DFT results

| Formula | Symmetry | Case | Method | Heat of solution of Sc on V's site [eV] | Heat of solution of Sc on V's site at saturation [eV] | Change of volume by one atom of Sc on V's site [Å³] |
|---|---|---|---|---|---|---|
| VB3 (vanadium boride) | C2/m | dilute Sc dopant | DFT-r2SCAN | -0.37 | 2.61 | 6.6 |